DFT results

Formula, System, Functional, Remark, Result
Si substituting for Al at the Σ5 (310)[001] symmetric tilt grain boundary in L12 Al3Sc, "substituting for Al 2.8 Å from the boundary plane, one solute atom per 1.06 nm²", DFT-r2SCAN, not checked against measurements, "solute binding energy relative to a substitutional site in bulk Al3Sc, negative if bound -0.23 eV"
"Al-site Cl at the commensurate Al3Sc(111)/TiN(111) heterointerface, Ti-terminated on the TiN side", "Γ = 1/0.87 atoms/nm², 1:4 interface supercell, twisted by 0°, TiN lattice strained -3.4% and -3.4%", DFT-PBEsol, "not checked against measurements; an idealized interface, with no sites tried inside the TiN", "ΔE_seg for the lowest-energy segregation site, bulk Al3Sc substitutional reference (negative = attractive) -0.54 eV"